First-principles data

With DFT-r2SCAN, we obtain for VP2 [C2/m] a mean distance from the V site to its 8 nearest neighbours of 2.455 Å.